Calculated properties

DFT-r2SCAN run on rhombohedral MgPtSc2O6 (space group R-3) finished: rms thermal displacement of O atoms parallel to c at 298 K = 0.080 angstrom, root mean square atomic displacement (O, ⊥ c, 298 K) = 0.070 angstrom
r²SCAN+U run on triclinic Tb2Co(SO4)2(TeO3)2 (space group P-1) finished: Te a-axis RMS displacement at 298 K = 0.078 angstrom, b-axis RMS displacement of Te at 298 K = 0.086 angstrom, rms thermal displacement of Te atoms parallel to c at 298 K = 0.081 angstrom, S a-axis RMS displacement at 298 K = 0.093 angstrom, b-axis RMS displacement of S at 298 K = 0.079 angstrom, rms thermal displacement of S atoms parallel to c at 298 K = 0.078 angstrom
DFT-r2SCAN run on orthorhombic LaGe5 (space group Immm) finished: La a-axis RMS displacement at 298 K = 0.085 angstrom, b-axis RMS displacement of La at 298 K = 0.083 angstrom, rms thermal displacement of La atoms parallel to c at 298 K = 0.097 angstrom, Ge a-axis RMS displacement at 298 K = 0.124 angstrom, b-axis RMS displacement of Ge at 298 K = 0.093 angstrom, rms thermal displacement of Ge atoms parallel to c at 298 K = 0.116 angstrom
DFT-r2SCAN run on orthorhombic Sr3MgGeN4 (space group Pnna) finished: Ge a-axis RMS displacement at 298 K = 0.066 angstrom, b-axis RMS displacement of Ge at 298 K = 0.065 angstrom, rms thermal displacement of Ge atoms parallel to c at 298 K = 0.073 angstrom, N a-axis RMS displacement at 298 K = 0.090 angstrom, b-axis RMS displacement of N at 298 K = 0.079 angstrom, rms thermal displacement of N atoms parallel to c at 298 K = 0.095 angstrom
r²SCAN+U run on NiSn(BO3)2 (space group R-3) finished: rms thermal displacement of O atoms parallel to c at 298 K = 0.081 angstrom, root mean square atomic displacement (O, ⊥ c, 298 K) = 0.065 angstrom
r²SCAN+rVV10 run on RbAuI3 (space group C2/m) finished: I a-axis RMS displacement at 298 K = 0.184 angstrom, b-axis RMS displacement of I at 298 K = 0.190 angstrom, rms thermal displacement of I atoms parallel to c at 298 K = 0.195 angstrom
DFT-r2SCAN run on Be2Si2AsP3 (space group C2) finished: As a-axis RMS displacement at 298 K = 0.072 angstrom, b-axis RMS displacement of As at 298 K = 0.070 angstrom, rms thermal displacement of As atoms parallel to c at 298 K = 0.071 angstrom, P a-axis RMS displacement at 298 K = 0.072 angstrom, b-axis RMS displacement of P at 298 K = 0.072 angstrom, rms thermal displacement of P atoms parallel to c at 298 K = 0.071 angstrom
DFT-r2SCAN run on Sm(SeO3)Cl (space group Pnma) finished: Cl a-axis RMS displacement at 298 K = 0.137 angstrom, b-axis RMS displacement of Cl at 298 K = 0.219 angstrom, rms thermal displacement of Cl atoms parallel to c at 298 K = 0.128 angstrom, O a-axis RMS displacement at 298 K = 0.147 angstrom, b-axis RMS displacement of O at 298 K = 0.118 angstrom, rms thermal displacement of O atoms parallel to c at 298 K = 0.134 angstrom
DFT-r2SCAN run on CoSb2-type IrN2 finished: Ir a-axis RMS displacement at 298 K = 0.037 angstrom, b-axis RMS displacement of Ir at 298 K = 0.035 angstrom, rms thermal displacement of Ir atoms parallel to c at 298 K = 0.036 angstrom, N a-axis RMS displacement at 298 K = 0.051 angstrom, b-axis RMS displacement of N at 298 K = 0.050 angstrom, rms thermal displacement of N atoms parallel to c at 298 K = 0.050 angstrom
DFT-r2SCAN run on Ti4GaC2 (space group Cmcm) finished: Ti a-axis RMS displacement at 298 K = 0.059 angstrom, b-axis RMS displacement of Ti at 298 K = 0.059 angstrom, rms thermal displacement of Ti atoms parallel to c at 298 K = 0.060 angstrom, Ga a-axis RMS displacement at 298 K = 0.069 angstrom, b-axis RMS displacement of Ga at 298 K = 0.066 angstrom, rms thermal displacement of Ga atoms parallel to c at 298 K = 0.069 angstrom
DFT-r2SCAN run on orthorhombic KNa2GaO3 (space group Pnma) finished: Ga a-axis RMS displacement at 298 K = 0.073 angstrom, b-axis RMS displacement of Ga at 298 K = 0.072 angstrom, rms thermal displacement of Ga atoms parallel to c at 298 K = 0.080 angstrom, O a-axis RMS displacement at 298 K = 0.112 angstrom, b-axis RMS displacement of O at 298 K = 0.109 angstrom, rms thermal displacement of O atoms parallel to c at 298 K = 0.106 angstrom
DFT-r2SCAN run on tetragonal CuMg30AlO32 (space group P4/mmm) finished: rms thermal displacement of O atoms parallel to c at 298 K = 0.063 angstrom, root mean square atomic displacement (O, ⊥ c, 298 K) = 0.063 angstrom